r2SCAN run on KHoMo2O8 (Pbcn, no. 60) finished: formation energy from the elements = -2.65 eV atom⁻¹
r2SCAN run on VO(PO4) (C2/c) finished: formation energy from the elements = -2.36 eV atom⁻¹ [expt.: VO(PO4) (phase not stated): formation enthalpy = -1658.5 kJ/mol (298 K)]
r2SCAN+U run on TlPb2NpCl8 (P2/m, no. 10) finished: formation energy from the elements = -1.65 eV atom⁻¹
r2SCAN run on AgCrF7 (Pnma) finished: formation energy from the elements = -2.04 eV atom⁻¹
r2SCAN run on KLi2Au2As2 (R-3m, no. 166) finished: formation energy from the elements = -0.61 eV atom⁻¹
r2SCAN+rVV10 run on SnO (I4/m, no. 87) finished: formation energy from the elements = -1.30 eV atom⁻¹ [expt.: SnO (romarchite, P4/nmm): formation enthalpy = -285.8 kJ/mol, or -1.481 eV/atom]
r2SCAN run on BaIn2 (Imma) finished: formation energy from the elements = -0.66 eV atom⁻¹
r2SCAN+rVV10 run on C8H8I2 (P21/c) finished: formation energy from the elements = -0.01 eV atom⁻¹
r2SCAN+rVV10 run on Tl2TiCl5F (I4mm) finished: formation energy from the elements = -1.89 eV atom⁻¹
r2SCAN+rVV10 run on K7ZrP4 (Pmn21, no. 31) finished: formation energy from the elements = -0.60 eV atom⁻¹
r2SCAN+rVV10 run on (NH4)2Mg3(HPO4)4·8H2O (P-1) finished: formation energy from the elements = -1.56 eV atom⁻¹
r2SCAN run on La3ZnIn (Cmcm, no. 63) finished: formation energy from the elements = -0.38 eV atom⁻¹